DFT results

LuPO₄(100) (I4₁/amd) with a La₂O₂S(0001) (P3̄m1) overlayer
functional: r2SCAN+rVV10 with HSE06 band edges
E_v(La₂O₂S) - E_v(LuPO₄): 1.95 eV
E_c(La₂O₂S) - E_c(LuPO₄): -2.26 eV

P63/mmc BN(0001) on R-3c AlF3(10-11)
functional: r2SCAN+rVV10 with HSE06 band edges
E_v(BN) - E_v(AlF₃): 7.44 eV
E_c(BN) - E_c(AlF₃): 2.21 eV

AlInP₂(100) (P4̄m2) [zincblende (110)] with a KMgF₃(100) (Pm3̄m) overlayer, fit 4
functional: r2SCAN+rVV10 with HSE06 band edges
E_v(KMgF₃) - E_v(AlInP₂): -4.43 eV
E_c(KMgF₃) - E_c(AlInP₂): 3.18 eV

RbLuS₂(101̄1) (R3̄m) with a CaS(100) (Fm3̄m) overlayer, fit 2
functional: r2SCAN+rVV10 with HSE06 band edges
E_v(CaS) - E_v(RbLuS₂): 0.584 eV
E_c(CaS) - E_c(RbLuS₂): 0.746 eV

Fm-3m BaO(100) on Pnma BaSi2O5(100)
functional: r2SCAN+rVV10 with HSE06 band edges
E_v(BaO) - E_v(BaSi₂O₅): 2.29 eV
E_c(BaO) - E_c(BaSi₂O₅): -1.16 eV

P4/nmm PbClF(001) on Fm-3m BaSe(100)
functional: r2SCAN+rVV10 with HSE06 band edges
E_v(PbClF) - E_v(BaSe): -2.15 eV
E_c(PbClF) - E_c(BaSe): -0.532 eV

GeO₂(101̄1) (P3₁21) with a BeF₂(101̄0) (P3₁21) overlayer
functional: r2SCAN+rVV10 with HSE06 band edges
E_v(BeF₂) - E_v(GeO₂): -2.41 eV
E_c(BeF₂) - E_c(GeO₂): 3.22 eV

SnSe(100) (Pnma) with a Na₂Se(111) (Fm3̄m) overlayer
functional: r2SCAN+rVV10 with HSE06 band edges
E_v(Na₂Se) - E_v(SnSe): -0.569 eV
E_c(Na₂Se) - E_c(SnSe): 1.40 eV

Fm-3m K2O(110) on Pm-3m CsBr(110)
functional: r2SCAN+rVV10 with HSE06 band edges
E_v(K₂O) - E_v(CsBr): 2.31 eV
E_c(K₂O) - E_c(CsBr): -0.0456 eV

BeTe(110) (F4̄3m) with a ZnGa₂O₄(110) (Fd3̄m) overlayer
functional: r2SCAN+rVV10 with HSE06 band edges
E_v(ZnGa₂O₄) - E_v(BeTe): -3.39 eV
E_c(ZnGa₂O₄) - E_c(BeTe): -1.35 eV

Pnma BaCO3(001) on Pmc21 AlGaN2(010) [wurtzite (10-10)]
functional: r2SCAN+rVV10 with HSE06 band edges
E_v(BaCO₃) - E_v(AlGaN₂): -0.930 eV
E_c(BaCO₃) - E_c(AlGaN₂): 0.946 eV

WS₂(0001) (P6₃/mmc) with a CaTa₄O₁₁(101̄2) (P6₃22) overlayer
functional: r2SCAN+rVV10 with HSE06 band edges
E_v(CaTa₄O₁₁) - E_v(WS₂): -1.77 eV
E_c(CaTa₄O₁₁) - E_c(WS₂): 1.68 eV